Within r2SCAN ΔSCF on r2SCAN+rVV10 geometries, a surface O atom (bonded to H and 2 Zn; accepting an H bond from O; 0.3 Å above the adsorbate-free surface's top heavy atom) beside reacted acetylacetone (enol) (split into C5H7O2 (on Zn) and H (on O)) on hydroxylated wurtzite ZnO(0001), with 5.6 bridging OH per nm² (coverage 0.92 per nm²) (remark: the slab has an unscreened polarization field; other products may be lower) is found to have a core-hole screening contribution to the O 1s BE shift relative to the substrate signal of 1.10 eV.